Simulation summary

[RPBE//rev-vdW-DF2] reaction Al(CH3CH(CH2)CH3)(Me-amd)* → Al(Me-amd)* + CH3CH(CH2)CH3* on Al/Cu-terminated θ-CuAl2(101), Me-amd: N,N'-dimethylacetamidinate (remark: this method puts whole depositions too far uphill): ΔE of reaction with adsorbates at infinite separation = 0.04 eV
[RPBE//rev-vdW-DF2] dissociation of adsorbed MoO2F2 into adsorbed MoO2F and F on F-precovered Mo(110) (10.7 F atoms per nm²), in-plane cell area 1.12 nm² (remark: the layer rearranges into a higher form than its reference, and a lower one may exist; the layer has a lower arrangement that the search missed; the saddle has no imaginary mode on a rigid slab; an earlier saddle may be higher): intrinsic activation energy of the surface step, from the adsorbed reactant = 0.25 eV
[DD-RSH-CAM] tetragonal magnesium fluoride, bismuth-for-magnesium substitution (Bi_Mg): shortest Bi–F separation, defect charge 0 = 2.25 angstrom, Bi off-site displacement, q = 0 = 0.00 angstrom, shortest Bi–F separation, defect charge -1 = 2.26 angstrom, Bi off-site displacement, q = -1 = 0.03 angstrom, shortest Bi–F separation, defect charge -2 = 2.25 angstrom, Bi off-site displacement, q = -2 = 0.92 angstrom
[r²SCAN ΔSCF on r²SCAN+rVV10 geometries] monoclinic HfO2(001) hydroxylated to 7.6 bridged OH groups/nm², Cl atom (bonded to Si; one of 2 alike) of intact adsorbed SiCl4, θ = 0.95 nm⁻² (remark: its lab check passed, but had no case like this): Cl 2p3/2 binding energy (referenced to the vacuum level of the adsorbate-free surface, calibrated to one measured line) = 204.93 eV
[r²SCAN on r²SCAN+rVV10 geometries] Si0.5Ge0.5(100) slab with one Si-bound OH and one Ge-bound H per dimer, alternating between the two sides of the row, Si atom (in C3H9Si; bonded to 3 C, and to O of the surface) of reacted SiHMe3 (split into C3H10OSi (with OH from the slab, with no bond to the surface) and H (on Si)), θ = 0.82 nm⁻² (remark: one random arrangement of the alloy; other products may be lower): Bader charge on Si in the ground state = 2.90 e, final-state Bader charge of Si, including the core-hole charge = 2.22 e, gain in QTAIM electron population of the adsorbate due to the core hole (exaggerates the charge transfer) = 0.23
[HSE06 on r²SCAN geometries] amorphous In-Ga oxide (In:Ga = 3:1), O atom (bonded to 3 In at 2.02 to 2.26 Å), defect-free, quenched sample 6 (remark: such values missed their lab check; a learned potential made the glass): electric quadrupole coupling constant C_Q of the O-17 nucleus = 5.63 MHz
[HSE06] corundum (alumina), germanium–fluorine defect pair (Ge_Al–F_O), charge -1, spin 1/2, about C1 symmetry, nucleus: F with 3 Al at 1.80 to 2.02 Å, part of the defect, 2.24 Å from the atom with the most spin (remark: this charge is never the stable one; in a test radical the isotropic part was over 25% off the all-electron value): ¹⁹F isotropic hyperfine interaction A_iso = -98.5 MHz, anisotropic ¹⁹F hyperfine constant b (A∥ = a + 2b) = 23.8 MHz
[LC-ωPBE-D3(BJ)/SMD//B3LYP-D4] H3O⁺-assisted aqueous reaction of HF with the low-k SiOCH model cluster Si(OH)F2-CH3 that breaks the Si–C bond, explicit solvation by 3 extra waters, 1 molar etchant in preassociated form, associative channel (remark: this method missed its lab check): Gibbs free energy barrier at 25 °C (largest rise from the reactants or any preceding minimum) = 153.3 kJ mol⁻¹, per-bond log10 TST rate (rate in s⁻¹) for 1 M preassociated etchant at T = 25 °C = -14.1
[r2SCAN] amorphous Ga-Zn mixed oxide with a molar Ga-to-Zn ratio of 1:5, O atom (of a hydroxyl; neighbours Ga at 1.86 Å (which has 4 O), Zn at 2.05 Å (4 O); H at 0.983 Å; 0.98 Å from the defect) at interstitial H (charge -1; as a hydroxyl; nearest metals Ga at 2.4 Å, Zn at 2.4 Å, Zn at 2.8 Å, Zn at 3.0 Å and Zn at 3.1 Å) (remark: not checked against measurements; a learned potential made the glass; metals trap two of the electrons, and in HSE06 such forms are almost never as stable as charge +1; includes a lasting rearrangement of the glass; without the cell's charged background, about 0.2 eV higher per unit of positive charge; with the core hole its sign may differ): initial-state contribution to the O 1s binding energy shift from the average over O atoms in the defect-free film = 0.64 eV, ΔE_B(O 1s, initial state) with respect to the same site in the defect-free cell = 0.51 eV
[r2SCAN] amorphous In-Ga oxide (In:Ga = 1:5), Ga atom (bonded to 5 O; to 4 O without the defect; 3.92 Å from the defect) at an O vacancy (charge +2; the missing O was bonded to 1 In and 2 Ga; nearest metals In at 1.9 Å, Ga at 2.0 Å, Ga at 2.6 Å, Ga at 2.7 Å and In at 3.3 Å) (remark: not checked against measurements; a learned potential made the glass; includes a lasting rearrangement of the glass; without the cell's charged background, about 0.2 eV higher per unit of positive charge; with the core hole its sign may differ): initial-state contribution to the Ga 1s binding energy shift from the average over Ga atoms in the defect-free film = -0.05 eV, ΔE_B(Ga 1s, initial state) with respect to the same site in the defect-free cell = -0.07 eV
[rev-vdW-DF2 on r²SCAN+rVV10 geometries] SiOCN (amorphous, 11 at% H, model formula Si40O40N18C10H14), reaction Si-O + HBr → Si-Br + H-O of one molecule with one Si-O bond, single typical site: bond length 1.62 Å, Si under attack with 3 O and 1 N neighbors, departing O with 2 Si neighbors and a bond angle of 120° (remark: the same calculation in r2SCAN+rVV10 missed its lab check on reaction energies; the glass is a bond-switching model; the attacked bond doesn't fully break): energy of the product minus that of the free molecule plus the empty glass = 1.55 eV
[PBEsol on r²SCAN geometries] hexagonal AlTa2C (P6_3/mmc), gold diffusion by exchange with a vacancy, substitutional on the Al site, paired with V_Al (remark: the same calculation in r2SCAN missed its lab check): diffusion activation energy at constant vacancy concentration = 0.75 eV